DFT results

compound & symmetry & measured & functional & near-Fermi-level density of states (DOS, window half-width ≈ 0.2 eV) [states/eV per atom] & average electron speed at the Fermi level [10⁵ m/s] & modulus of rigidity (Hill average) [GPa] & Young's modulus (Voigt–Reuss–Hill average) [GPa] & c$_{11}$ [GPa] & c$_{12}$ [GPa] \\
\hline
Pt & Fm$\bar{3}$m & shear modulus 61 GPa (fcc), Young's modulus 168 GPa (isotropic), C11 347 GPa (cubic, single crystal, 298 K), C12 251 GPa (fcc) & DFT-PBEsol & 1.798 & 4.331 & 65.62 & 183.1 & 357.5 & 256.5 \\